Simulation summary

Calculations on Pt2Cu2Al in I4/mmm, tetragonal with GGA-PBEsol yield a lowest optical phonon frequency at Γ (imaginary shown as negative) of 77.55 1/cm.
With r²SCAN, we obtain for magnesium oxide in P42/mnm, tetragonal a lowest optical phonon frequency at Γ (imaginary shown as negative) of 108.9 1/cm, an average high-frequency dielectric constant of 2.760, a mean long-wavelength refractive index of 1.661 and a n_e − n_o of -0.014. In experiments on MgO (Fm-3m), the refractive index is 1.74 (mean index). In experiments on MgO (NaCl type, Fm-3m), the electronic permittivity is 3.
With HISS, we obtain for SrAgSi in P63/mmc, hexagonal (fixed SrCuSi cell) a lowest optical phonon frequency at Γ (imaginary shown as negative) of 74.95 1/cm.
With r2SCAN+rVV10, we obtain for Ti2ZnCl4 in C2/m (at 2 GPa) (remark: doubtful: the k-mesh, or the interpolation on it, may be too coarse) a lowest optical phonon frequency at Γ (imaginary shown as negative) of 27.00 1/cm.
Calculations on KAlSeTe in I212121, orthorhombic (+3.6% [010] uniaxial strain, lateral dimensions fixed) with GGA-PBEsol yield a lowest optical phonon frequency at Γ (imaginary shown as negative) of 38.54 1/cm, an average high-frequency dielectric constant of 5.217 and a mean long-wavelength refractive index of 2.284.
Calculations on manganese disilicide in P6422, hexagonal with GGA-PBEsol yield a lowest optical phonon frequency at Γ (imaginary shown as negative) of 105.2 1/cm.
With GGA-PBEsol, we obtain for GaAl2BP4 in R3m, rhombohedral (biaxially strained by +2.4% in the (0001) plane) a lowest optical phonon frequency at Γ (imaginary shown as negative) of 74.75 1/cm.
Calculations on xenon in Pm-3n, cubic with rVV10 yield a lowest optical phonon frequency at Γ (imaginary shown as negative) of 11.50 1/cm.
With r²SCAN, we obtain for delafossite CuAlO2 in R-3m a lowest optical phonon frequency at Γ (imaginary shown as negative) of 155.0 1/cm, a lattice thermal conductivity (κ_xx + κ_yy + κ_zz)/3 at 300 K of 66.92 W/mK, a phonon thermal conductivity κ_ph in the plane normal to c at 300 K of 59.95 W/mK, a lattice contribution to the c-axis thermal conductivity at 300 K of 80.86 W/mK and a mean phonon thermal conductivity κ_ph at 300 K, excluding phonon-isotope scattering of 67.92 W/mK. In experiments on it, the thermal conductivity is 3.5 W/(m K) (delafossite, 298 K, bulk material) and the thermal conductivity is 3.5 W/(m K) (delafossite, 298 K).
With GGA-PBEsol, we obtain for YScAl2N4 in R3m, rhombohedral a lowest optical phonon frequency at Γ (imaginary shown as negative) of 130.0 1/cm.
Calculations on SrFeCoSi2 in I-4m2, tetragonal (+2.25% (001) biaxial strain, out-of-plane dimension fixed) with GGA-PBEsol yield a lowest optical phonon frequency at Γ (imaginary shown as negative) of 145.7 1/cm.
With HSE, we obtain for BaZnNiGa in R3m, rhombohedral a lowest optical phonon frequency at Γ (imaginary shown as negative) of 50.98 1/cm.
With PET-OMat-S+D3(BJ) (machine-learned potential), we obtain for Mg2AuGaSe4 in I-42m, tetragonal a lowest optical phonon frequency at Γ (imaginary shown as negative) of 14.23 1/cm.
With GGA-PBEsol, we obtain for magnesium cyanamide in R-3m, rhombohedral (-2% [11-20] uniaxial strain) a lowest optical phonon frequency at Γ (imaginary shown as negative) of 253.8 1/cm, a lattice thermal conductivity (κ_xx + κ_yy + κ_zz)/3 at 300 K of 25.21 W/mK, a phonon thermal conductivity κ_ph in the plane normal to c at 300 K of 23.81 W/mK and a mean phonon thermal conductivity κ_ph at 300 K, excluding phonon-isotope scattering of 25.99 W/mK.
Calculations on TiZrTa2N4 in Pmm2, orthorhombic with GGA-PBEsol yield a lowest optical phonon frequency at Γ (imaginary shown as negative) of 133.5 1/cm, an electron-phonon coupling strength λ of 0.381 and a 300 K electron mean free path of 6.601 nm.
With AM05, we obtain for Mg2In3 in R-3m a lowest optical phonon frequency at Γ (imaginary shown as negative) of 42.20 1/cm.